DFT results

Ca2NbN3 (P-1)
functional: DFT (r2SCAN)
density-of-states mass of the electrons: 0.57 mₑ
electron mass in the lightest direction: 0.29 mₑ
electron mass in the heaviest direction: 0.86 mₑ
electrons' distance to the next band at their edge: 1.43 eV
density-of-states mass of the holes: 1.34 mₑ
hole mass in the lightest direction: 0.69 mₑ

GeSb$_2$Se$_4$ (R$\bar{3}$m)
functional: r2SCAN+rVV10
density: 5.77 g/cm³
energy above competing phases: 33 meV/atom
cohesive energy: 3.17 eV/atom

CaB2C6 (P6/mmm)
functional: DFT (r2SCAN)
least plasma energy over polarisations: 0.71 eV
share of sunlight that a flat surface absorbs: 58 %
plasmonic quality −ε1/ε2 at 532 nm: 0.84
reflectance at 532 nm: 51 %
transmittance of daylight through a film 10 nm thick: 48 %

ZrNiGa (P$\bar{6}$2m)
functional: r2SCAN+rVV10
spin polarisation of the current, negative for the minority spin: 0.0 %
root-mean-square Fermi velocity: 4.17 10⁵ m/s
lowest plasma frequency of any direction: 0.90 eV
resistivity times mean free path: 25.0 10⁻¹⁶ Ω m²
resistivity times mean free path, along the best axis: 9.0 10⁻¹⁶ Ω m²
resistivity times mean free path, along the worst axis: 225.4 10⁻¹⁶ Ω m²

SnAsBr (P3m1), start: r²SCAN
functional: G0W0 from r2SCAN
least direct gap by G0W0 from r2SCAN: 2.17 eV
excess of the least direct gap over the band gap by G0W0 from r2SCAN: 0.00 eV

Ge$_7$Si$_5$ (P31m)
functional: r2SCAN+rVV10, averaged at 300 K
mean hole mass: 0.35 mₑ

TaPt$_5$Si (P4/mmm)
functional: the learned potential PET-MAD (at r2SCAN's structures)
formation energy by a learned potential: -0.720 eV per atom
height by a learned potential above the mixture, or above the other try: 39 meV per atom
pressure by a learned potential at DFT's cell: 0.4 GPa

As$_8$O$_{11}$ (P$\bar{1}$)
functional: G0W0 from r2SCAN
calculated band gap by G0W0 to which the spectrum is moved: 4.52 eV
calculated band gap by G0W0: 4.52 eV